DFT results

ωB97M(2)//PBE0-D3(BJ) run on the gas-phase reaction SiH3OH → SiHOH + H2 (remark: not checked against measurements) finished: molar enthalpy of reaction at 298 K = 184.6 kJ/mol
RPBE + transition-state theory with a kT/h prefactor run on an As dangling bond (backed by one As, one Ga and one In) near the interface of Al2O3 on As-terminated In0.5Ga0.5As(001), 1.4 Å into the In0.5Ga0.5As from interface 2, the lower As-terminated (001) face of In0.5Ga0.5As against Al2O3, total charge 0, reaction: among the atoms of As• + HF, a step that breaks As-H and forms As-H (remark: one path at one site in one model; a more direct path may be much lower; more than one step, with one saddle converged; not checked against measurements) finished: order of magnitude, log10(k/s⁻¹), of the forward rate with zero-point vibrational energy correction at 125 °C = -7.4, order of magnitude, log10(k/s⁻¹), of the forward rate with zero-point vibrational energy correction at 400 °C = 1.1
r2SCAN run on (103) twin boundary of TiSi2 in its C54 structure, axes labelled shortest to longest as a, b, c (remark: not checked against measurements) finished: work of separation, W_sep = 3.26 J m-2
HISS + transition-state theory with a kT/h prefactor run on regular Si-N bond near the interface of nitrided SiO2 on the polar faces of 4H-SiC, 0.3 Å into the amorphous SiO2 from interface 1, the Si face, (0001), of 4H-SiC against nitrided SiO2, total charge 0, reaction: Si-N + H2 → Si-H + H-N (remark: one path at one site in one model; more than one step, with one saddle converged; not checked against measurements) finished: order of magnitude, log10(k/s⁻¹), of the forward rate with zero-point vibrational energy correction at 125 °C = -14.8, order of magnitude, log10(k/s⁻¹), of the forward rate with zero-point vibrational energy correction at 400 °C = -3.3, zero-point-corrected log10 of the reverse reaction rate in s⁻¹ at 125 °C = -4.7, zero-point-corrected log10 of the reverse reaction rate in s⁻¹ at 400 °C = 2.7
ωB97M(2)//PBE0-D3(BJ) run on gas-phase reaction [GeMe2]2 → 2 GeMe2 (remark: not checked against measurements; a structure keeps a stray imaginary mode) finished: dissociation enthalpy at 298 K = 150.1 kJ/mol
CCSD(T)//PBE0-D3(BJ) run on the gas-phase reaction Ir(allyl)(cod) + NH3 → Ir(NH2)(cod) + propene, cod: 1,5-cyclooctadiene (remark: not checked against measurements; the saddle lies below the separated products; the barrier from the reactants' complex may be much higher) finished: H_TS − ΣH(separated reactants) at 298 K, one step = 60.3 kJ/mol
r2SCAN run on interstitial hydrogen in amorphous InGaZnO4, q = +1, hydroxyl with O–Ga = 1.87 Å and O–In = 2.10 Å, next O at 1.73 Å from H (remark: a learned potential made the glass; this method's wavenumbers just missed their lab check) finished: harmonic O–H stretch wavenumber = 3120 cm-1, O-H bond length = 0.995 angstrom, net Bader charge of H = 0.62 e
optB88-vdW//rev-vdW-DF2 run on the reaction MoOBr3* → MoOBr2* + Br* on Si-terminated Mo3Si(110) (remark: this method puts whole depositions too far uphill) finished: ΔE of reaction with adsorbates at infinite separation = -0.22 eV
PBE0-D3(BJ)//ωB97X-D3(BJ) run on gas-phase ion-pair formation e⁻ + SiMe(NC4H8) → SiMe⁻ + NC4H8⁺ (rearranged) + e⁻, ligand: pyrrolidino (remark: not checked against measurements) finished: 0 K thermochemical threshold energy = 8.22 eV
r2SCAN run on polar Pca2₁ phase of HfO2 with 6.25 cat.% Ti, biaxially strained (-2%) (001) film, one Hf30Ti2O64 special quasi-random supercell, monodomain state, direction 1 the long axis and direction 3 the polar axis, with P measured from fluorite (remark: not checked against measurements) finished: effective d33 of a film clamped by its substrate, along the film normal = -1.47 pm/V
LDA run on wz-AlN:Be,Si with 8.33% Be and 8.33% Si as percentages of all cation sites, stress-free, Al40Be4Si4N48 SQS supercell, one configuration (remark: not checked against measurements) finished: unit-cell edge length a = 3.056 angstrom, c = 4.891 angstrom
transition-state theory on HSE06-D3(BJ)//r2SCAN+rVV10 with a ωB97M-V cluster correction run on otherwise H-covered Si(110), reaction SiH3* + H* → SiH2* + H2(g) (elimination from an adsorbed fragment; the group's H leaves with the other site's H) at two bonded surface atoms (Ge-SiH3 and Ge-H), 1.25 nm² cell (remark: not checked against measurements; may be too high, as the path was followed without spin) finished: log10(k/s⁻¹) at 400 °C = -6.4, log10(k/s⁻¹) at 600 °C = -2.0, log10(k/s⁻¹) at 800 °C = 0.8, log10(k/s⁻¹) at 1000 °C = 2.7
DD-RSH-CAM run on HfO4Zr (space group #4), Ce(Zr) defect, atomically ordered alloy (remark: this charge state isn't settled) finished: nearest-neighbour distance d_NN of Ce (neighbour: O), charge -2 = 2.20 angstrom, off-center displacement of Ce (charge state -2) = 0.21 angstrom
HSE06 on r2SCAN geometries run on amorphous In-Ga-Zn oxide (In:Ga:Zn = 2:1:1), In atom (bonded to 6 O at 2.16 to 2.29 Å), defect-free, quenched sample 2 (remark: such values missed their lab check, which had only other elements; a learned potential made the glass) finished: quadrupole coupling constant C_Q of ¹¹⁵In = 140 MHz
HSE06 on r2SCAN geometries run on amorphous-phase In2O3, O atom (bonded to 4 In; 3.89 Å from the defect) at interstitial H (charge +1; as a hydroxyl; nearest metals In at 2.6 Å, In at 2.6 Å, In at 2.7 Å, In at 3.1 Å and In at 3.3 Å) (remark: such values missed their lab check; a learned potential made the glass) finished: ¹⁷O C_Q = -2.10 MHz
rev-vdW-DF2 run on reaction Ru(acac)2(CO)2(g) → Ru(s) + Hacac(g) + 3 CH2CO(g) + CO(g), Hacac: acetylacetone (enol), acac: acetylacetonate (remark: this method missed its lab check, putting depositions too far uphill) finished: reaction energy from total electronic energies = 5.22 eV, free energy change of the reaction at 200 °C, 1 bar of each gas = 1.59 eV, free energy change of the reaction at 300 °C, 1 bar of each gas = 0.92 eV, free energy change of the reaction at 400 °C, 1 bar of each gas = 0.26 eV
r2SCAN ΔSCF on r2SCAN+rVV10 geometries run on fluorinated (-111) facet of m-HfO2 (θ_F = 18.3 nm⁻²), surface Hf atom (bonded to 3 O and 4 F, and to N of the adsorbate; 2.1 Å below the adsorbate-free surface's top heavy atom) beside intact adsorbed pyridine, adsorbed at a surface density of 0.76 × 10¹⁴ per cm² (remark: its lab check passed, but had no case like this; the surface is metastable, as it has a lower form; a bond of the surface opens; less sure for a transition metal in a compound) finished: ΔE_B(Hf 4f7/2) relative to the substrate line = 0.88 eV, ΔBE_initial(Hf 4f7/2) vs. substrate peak = 0.71 eV, ΔBE_final(Hf 4f7/2) vs. substrate peak = 0.17 eV
HSE06 run on diamond cubic Si (space group Fd-3m), C on Si's site next to interstitial Cr, charge 0, spin 2, about Cs symmetry, nucleus: Cr with 1 C at 2.08 Å and 8 Si at 2.39 to 2.95 Å, part of the defect and with the most spin (remark: not checked against measurements) finished: ⁵³Cr quadrupolar coupling constant C_Q = -8.99 MHz, asymmetry of the EFG tensor = 0.88
rev-vdW-DF2//r2SCAN+rVV10 run on HNMe2 adsorbed on bare GaAs(110), not dissociated, surface concentration 0.74E14 cm-2 (remark: the same calculation in r2SCAN+rVV10 missed its lab check) finished: adsorbate binding energy E_b (more negative = stronger binding) = -1.29 eV
B2GP-PLYP-D3(BJ)//ωB97X-D3(BJ) run on gas-phase dissociation MoCl(NCMe)2 → MoCl(NCMe) + MeCN, NCMe: acetonitrile (remark: not checked against measurements; a ground state's spin is unsure) finished: 0 K bond dissociation energy = 0.35 eV
PBE0-D3(BJ) on r2SCAN+rVV10 geometries run on vitreous SrTiO3, reaction Sr-O + H2O → Sr-OH + H-O of one molecule with one Sr-O bond, for one 2.76 Å bond chosen for a low-energy transition state, attacked Sr bonded to 7 O, leaving O bonded to 2 Ti and 2 Sr at 93°, 95° and 135° to that bond (remark: not checked against measurements; a learned potential made the glass; other bonds change too; the search is unsure in glasses with a metal) finished: pre-reactive complex energy relative to the separated reactants (free molecule and empty glass) = -0.85 eV
rev-vdW-DF2 run on the reaction cyclo[CCCHCHCH]* → CCHCHCHC* on Al-terminated Al3Ta(110) finished: d_TS(C–C) of the breaking bond = 2.07 angstrom, transition-state imaginary-mode wavenumber with immobile slab atoms, sign dropped = 355 cm-1, q_ads(TS), net Bader charge = -3.07 e, ZPE correction to the forward barrier = -0.05 eV
r2SCAN+rVV10 run on short-circuited metal-ferroelectric-metal capacitor of P4mm PbTiO3(001) with RuO2-terminated SrRuO3(001) as the metal, 17 cation planes thick, ending in PbO, cubic perovskite SrRuO3 strained to fit the film, abrupt single-domain model, planes counted from the interface that the polarization points away from (remark: not checked against measurements) finished: DOS(E_F) of cation plane 7 = 8.7e-07 per eV per cation, DOS(E_F) of cation plane 8 = 8.3e-07 per eV per cation, DOS(E_F) of cation plane 9 = 9.1e-08 per eV per cation, DOS(E_F) of cation plane 10 = 1.9e-06 per eV per cation, DOS(E_F) of cation plane 11 = 8.5e-07 per eV per cation, DOS(E_F) of cation plane 12 = 4.8e-05 per eV per cation
ωB97M-V//PBE0-D3(BJ) run on the gas-phase reaction GaH2(NCO) → GaH + HNCO (remark: not checked against measurements) finished: reaction enthalpy change, ΔH_rxn (298 K) = 142.1 kJ/mol, reaction Gibbs energy, Δ_rG, at T = 298 K and p = 1 bar = 104 kJ/mol, reaction Gibbs energy, Δ_rG, at T = 500 K and p = 1 bar = 77 kJ/mol, reaction Gibbs energy, Δ_rG, at T = 700 K and p = 1 bar = 50 kJ/mol